First-principles data

CaTiO3 perovskite (2 Gd_Ca + 1 Ca vacancy per 8 f.u.), lowest arrangement found, stress-free, space group Pm, pseudocubic axes a ≤ b ≤ c, single domain at 0 K and fixed strain | DFT (PBEsol) (remark: the same calculation in r2SCAN+rVV10 missed its lab check; the perovskite cell's tilts and polarity may come from its cation order; the cell is polar, so this may be a frozen ferroelectric's response; r2SCAN+rVV10 overestimates undoped CaTiO3's permittivity) | mean static relative permittivity: 92.7 | static dielectric constant ε0 in the a direction: 111 | b-axis static dielectric constant: 109 | static permittivity εc: 58.2
aluminum nitride, Li_Al–Li_Al center, in its lowest form at each charge | HSE06 hybrid DFT (remark: the spin is unsure; not checked against measurements) | defect relaxation volume in charge state -1 at EF = E_VBM: 9.0 Å^3 | relaxation volume at charge -1, Fermi level at the bottom of the conduction band: 2.0 Å^3 | dΔE_f/dε for (001) in-plane biaxial strain (positive in tension), q = -1, εF = 0 at the VBM: -246 meV/% | rate of change of the formation energy with uniaxial-stress tensile strain along [100], q = -1, Fermi energy at the valence band edge, lowest value over orientations: -148 meV/% | max. dE_f/dε over orientations (uniaxial stress ∥ [100], tensile ε > 0, q = -1, EF = E_VBM): 27 meV/%
In2O3 (amorphous), O atom (neighbours In at 2.13 Å (which has 5 O), In at 2.15 Å (6 O), In at 2.25 Å (5 O), In at 2.35 Å (6 O); 2.44 Å from the defect) at an O vacancy holding one H (charge +1; as H on metal; the missing O was bonded to 4 In; nearest metals In at 2.3 Å, In at 2.4 Å, In at 2.5 Å, In at 2.6 Å and In at 3.5 Å) | r2SCAN meta-GGA (remark: such values missed their lab check; a learned potential made the glass) | C_Q (e²qQ/h) of ¹⁷O: 2.57 MHz | electric-field-gradient (EFG) asymmetry η: 0.56
SiH3(NMe2) adsorbed on α-cristobalite SiO2(101) with 4.9 Si-H per nm², coverage 0.61 per nm², intact | r²SCAN+rVV10 | Bader charge on the adsorbate (net, positive for electron loss): 0.01 e | vacuum energy level shift on adsorption: -0.03 eV
gaseous RhCp(vtms)(CO), name: carbonyl(cyclopentadienyl)(vinyltrimethylsilane)rhodium | G0W0@ωB97X-D3(BJ)//ωB97X-D3(BJ) (remark: not checked against measurements) | binding energy of occupied level 13, counted from the highest, with levels of like energy grouped: 13.7 eV | binding energy of occupied level 14, counted from the highest, with levels of like energy grouped: 14.0 eV | binding energy of occupied level 15, counted from the highest, with levels of like energy grouped: 14.1 eV | binding energy of occupied level 16, counted from the highest, with levels of like energy grouped: 14.4 eV | binding energy of occupied level 17, counted from the highest, with levels of like energy grouped: 14.5 eV | binding energy of occupied level 18, counted from the highest, with levels of like energy grouped: 14.8 eV
amorphous multicomponent oxide with In, Ga and Zn cations in a mole ratio of 4:1:1, Zn atom (bonded to 4 O; 3.94 Å from the defect) at an O vacancy (charge 0; the missing O was bonded to 2 In and 1 Ga; nearest metals Ga at 1.6 Å, In at 1.8 Å, In at 2.5 Å, In at 3.3 Å and In at 3.5 Å) | LAK on r²SCAN geometries (remark: such values missed their lab check; a learned potential made the glass) | ⁶⁷Zn NQCC (C_Q): 8.8 MHz
SiCl3I* → SiCl2I* + Cl* on the Si/Ti-terminated C54-TiSi2(131) surface (lattice parameters a < b < c) | optB88-vdW//rev-vdW-DF2 (remark: not checked against measurements; an adsorbate has partly split) | reaction energy relative to isolated adsorbed species, without coadsorbate interactions: -1.43 eV
amorphous GaZnO_x (Ga/Zn = 1/2), Ga atom (with a share of the trapped electrons; neighbours O at 1.89, 1.89 and 2.06 Å; nearest metal Zn at 2.52 Å; 1.95 Å from the defect) at an O vacancy (charge 0; the missing O was bonded to 2 Ga and 1 Zn; nearest metals Zn at 1.5 Å, Ga at 1.9 Å, Ga at 2.4 Å, Zn at 3.2 Å and Zn at 3.4 Å) | LAK ΔSCF on r²SCAN geometries (remark: not checked against measurements; a learned potential made the glass) | core-electron binding energy shift ΔCEBE of Ga 2p from the Ga mean in the defect-free film: -0.47 eV
heavily doped InSb (F-43m) with 6.25% substitution of In by Si ([Si] = 9.0×10²⁰ cm⁻³), periodic array of neutral dopants, at the undoped r2SCAN+rVV10 lattice | r2SCAN meta-GGA (remark: not checked against measurements) | Δ_SOC(EF − EC) for the undoped host with rigid bands at the same electron concentration n: -0.127 eV
rutile GeO2 with 5.6 substitutions per nm² (2 F for one O) on its originally clean (110) facet, reaction O(surface) + F2(g) → 2 F(surface) + 1/2 O2(g), 1.07 nm² cell | RPBE//r²SCAN+rVV10 (remark: not checked against measurements; sensitive to the slab's thickness) | mean reaction energy between zero coverage and this coverage: -3.62 eV
monoclinic HfO2 (P21/c), Si on Hf's site next to interstitial Cu, charge +2, spin 1/2, about C1 symmetry, nucleus: Si with 5 O at 1.65 to 1.84 Å and 1 Cu at 2.52 Å, part of the defect, 2.52 Å from the atom with the most spin | DD-PBE0 on HSE06 geometries (remark: the isotropic part lacks core polarization) | A_iso(²⁹Si): 6.57 MHz | ²⁹Si anisotropic HFCC A_aniso (A∥ = A_iso + 2A_aniso): -0.56 MHz
the gas-phase protolysis BBr2OCH3 + CH3OH → BBr(OCH3)2 + HBr | transition-state theory with Eckart tunneling on PBE0-D3(BJ)//ωB97X-D3(BJ) (remark: the same calculation in ωB97M-V missed its lab check on rates) | log₁₀ of the rate coefficient in cm³ molecule⁻¹ s⁻¹ at 100 °C in the high-pressure limit: -15.3 | log₁₀ of the rate coefficient in cm³ molecule⁻¹ s⁻¹ at 200 °C in the high-pressure limit: -15.2 | log₁₀ of the rate coefficient in cm³ molecule⁻¹ s⁻¹ at 300 °C in the high-pressure limit: -15.2 | log₁₀ of the rate coefficient in cm³ molecule⁻¹ s⁻¹ at 400 °C in the high-pressure limit: -15.1
Zr grain boundary diffusion along the Σ9 (221)[1-10] symmetric tilt boundary in fcc Cu | r2SCAN meta-GGA (remark: this method missed its lab check; may depend on the cell's width) | vacancy-mediated migration barrier of substitutional Zr on Cu sites along [11-4], as an Zr–vacancy pair: 1.89 eV | Em(Zr_i) along [1-10], interstitial or interstitialcy: 0.59 eV
amorphous In-Ga-Zn oxide (In:Ga:Zn = 1:2:1), metal with a share of the trapped electrons at interstitial H (charge -1; with two electrons trapped on metals) | LAK ΔSCF on r²SCAN geometries (remark: not checked against measurements; a learned potential made the glass; some sites may ionize in a larger cell; some sites include a lasting rearrangement of the glass; most sites are probably less stable than at charge +1) | 1σ width of the Zn 2p core-level shift (CLS) distribution for the 10 sites where that species is Zn: 0.32 eV
amorphous phase of GeSe, one Ar atom, at one cell's bottleneck, in a ring of 8 Ge and 5 Se atoms, centred 1.97 Å from the nearest atom of the undisturbed glass, closest contact Ar to Se 2.93 Å | r²SCAN on r²SCAN+rVV10 geometries (remark: not checked against measurements; a learned potential made the glass; the top is approximate, as no saddle converged) | Ea for permeation (highest transition state on the easiest route through the glass vs. the free gas): 1.77 eV | diffusion activation energy ED (maximum along the most favourable pathway through the glass, measured from the most stable site): 1.75 eV
Mg adatom on bare GaN(10-10) | transition-state theory on rev-vdW-DF2 (remark: the same calculation in r2SCAN+rVV10 missed its lab check on barriers; the adatom is metastable, as it's lower once it enters or rearranges the surface; the prefactor is assumed, and may be tenfold off) | jump rate per path along the easiest diffusion direction at 25 °C: 7.2e+08 s⁻¹ | jump rate per path along the easiest diffusion direction at 100 °C: 5.5e+09 s⁻¹ | jump rate per path along the easiest diffusion direction at 250 °C: 6.2e+10 s⁻¹ | jump rate per path along the easiest diffusion direction at 400 °C: 2.5e+11 s⁻¹
zircon-type ZrSiO4, F_O–H_i center, charge -1, spin 1/2, about C1 symmetry, nucleus: Zr with 7 O at 2.19 to 2.35 Å and 1 F at 2.30 Å, with the most spin | DD-PBE0 on HSE06 geometries (remark: not checked against measurements) | quadrupole interaction constant eQV_zz/h for zirconium-91: -46.0 MHz
MoF6 adsorbate on tetragonal MoSi2(112) (Si termination) precovered with N(CH3)2 at 3.2 nm⁻², 1.24 nm² cell | rev-vdW-DF2 | nearest surface Si distance from adsorbate F: 1.72 angstrom | length of the longest Mo-F bond within the adsorbed species: 2.33 angstrom
wurtzite Zn0.67Mg0.33O with Sc on 8.33% of the cation sites and compensating vacancies on 4.17% of the cation sites, stress-free, one quasi-random Zn26Mg16Sc4O48 cell | HSE06 hybrid DFT (remark: the same calculation in r2SCAN+rVV10 missed its lab check) | high-frequency relative permittivity ε∞ perpendicular to c: 3.29 | extraordinary component of the high-frequency dielectric tensor, E ∥ c: 3.35
amorphous multicomponent oxide with In, Ga and Zn cations in a mole ratio of 3:2:1, random atom, defect-free | HSE06 ΔSCF on r²SCAN geometries (remark: not checked against measurements; a learned potential made the glass) | ΔEB(Ga 2p) relative to the Ga average in the defect-free film (mean of 16 sites): 0.05 eV | Ga 2p core-level binding energy shift relative to the Ga average in the defect-free film (minimum over 16 sites): -0.22 eV | Ga 2p BE shift vs. the defect-free film's Ga mean (highest of 16 sites): 0.78 eV | dispersion (1 s.d.) of gallium 2p core-level shifts among 16 sites: 0.24 eV | average Ga 2p binding energy shift of the 13 Ga atoms coordinated by 4 O, with respect to the Ga average in the defect-free film: 0.07 eV | average Ga 2p binding energy shift of the 3 Ga atoms coordinated by 5 O, with respect to the Ga average in the defect-free film: -0.05 eV
amorphous GaZnO_x (Ga/Zn = 1/5), O atom (bonded to 1 Ga and 3 Zn at 1.83 to 2.14 Å), defect-free, quenched sample 7 | LAK on r²SCAN geometries (remark: such values missed their lab check; a learned potential made the glass) | C_Q (e²qQ/h) of ¹⁷O: 2.30 MHz
silicon, Bi_Si–N_i center, net spin 1 μB at charge +1 and 0 μB at charge 0 | DD-r²SCAN (remark: other motions may carry the capture; such barriers missed their lab check, and real ones can be far lower) | Marcus barrier for electron capture in charge state +1: 0.17 eV
amorphous In-Ga oxide (In:Ga = 2:1), O atom (bonded to 3 In and 1 Ga; 3.61 Å from the defect) at interstitial H (charge +1; as a hydroxyl; nearest metals In at 2.5 Å, In at 2.6 Å, In at 2.8 Å, Ga at 2.8 Å and In at 3.1 Å) | LAK on r²SCAN geometries (remark: such values missed their lab check; a learned potential made the glass; the sign means little, as η is near 1) | C_Q (e²qQ/h) of ¹⁷O: 2.32 MHz
α-aluminum oxide, Ca_Al–H_i center, in its lowest form at each charge | HSE06 hybrid DFT (remark: not checked against measurements) | defect relaxation volume in charge state +1 at EF = E_VBM: 14.4 Å^3 | relaxation volume at charge +1, Fermi level at the bottom of the conduction band: 22.7 Å^3